* β-Si3N4, Cr_Si defect, charge 0, spin 1, about Cs symmetry, nucleus: N with 2 Si at 1.73 Å and 1 Cr at 1.83 Å, 1.83 Å from the atom with the most spin: PBEsol on HSE06 geometries ¹⁴N isotropic hyperfine coupling constant -4.84 MHz, ¹⁴N anisotropic hyperfine constant b (A∥ = a + 2b) -0.52 MHz, quadrupolar coupling constant CQ for nitrogen-14 -1.29 MHz, site spin magnetisation (Voronoi-cell integration) 0.033 electrons